compound & symmetry & theory & polycrystalline transverse sound velocity [km s⁻¹] & Debye temperature from elastic constants [K] & measured \\
\hline
Cd3HgSTe3 & Ima2 & MACE-MPA-0 (machine-learned potential) & 1.506 & 155.5 & - \\
cubic InN & - & rev-vdW-DF2 & 2.722 & 359.0 & InN (P63mc): Debye temperature 660 K (calorimetric, fit over narrow temperature range, heat capacity Debye fit) \\